DFT results

The neutral cesium vacancy (V_Cs) (site 2 of 2) in Cs3HF2 [Immm] (30-atom cell) was studied in DFT-PBEsol, where its theoretical widest gap near the Fermi level equals 3.488 eV and its theoretical gap between filled and empty levels equals 0.000 eV. S substituting for As in Al4P3As [R3m] (1 in 4) was studied in DFT-PBEsol, where its substitution energy equals -0.2 eV. Within DFT-PBE, the (010) surface of GeSiO4 [Pc] (21.4 Å film) is found to have a surface energy of 1.4 J/m2. Within DFT-r2SCAN, RbLuOS [R3m] (remark: doubtful: it includes the strain energy of another functional's geometry) is found to have an energy of formation of -2.4 eV/atom. Within DFT-PBEsol, a (111)-oriented slab of NiSi2 (about 9 Å thick, with Cu for the outermost Si) is found to have a mean distance to the nearest neighbour of 2.242 Å, a height between the outermost atoms of 7.269 Å and a distance from a replaced site to the nearest atom of the rest of the film of 2.326 Å. WP (11-20) [P-6m2] (8.0 Å film) was studied in DFT-PBEsol, where its surface energy equals 2.7 J/m2. VCo2Ni [R-3m] was studied in SevenNet-0 (machine-learned potential), where its volume equals 11 Å³/atom. In the lab, Te (A8, P3121) shows a work function of 4.73 eV (thermionic). Within DFT (LDA), trigonal Te (0001) [P3121] (8.0 Å film) (remark: doubtful) is found to have a work function of 5.2 eV.